formula  case  functional  remark  log10 of the reactive sticking coefficient at 300 °C, neglecting site blocking by the layer
loss of one H atom from adsorbed NH3 to the Mo(110) surface, leaving NH2* and H*, at a bromine precoverage of 3.6 atoms per nm²  slab cell with a surface area of 1.12 nm²  harmonic transition-state theory on r2SCAN+rVV10//rev-vdW-DF2  the same calculation in rev-vdW-DF2 missed its lab check on clean surfaces' barriers; any barrier to entering the layer is left out  0.0
the reaction N2H4* → NH2NH* + H* on Ru(0001) precovered with 5.9 NH per nm²  1.02 nm² cell  harmonic transition-state theory on rev-vdW-DF2  this method missed its lab check on clean surfaces' barriers; any barrier to entering the layer is left out  0.0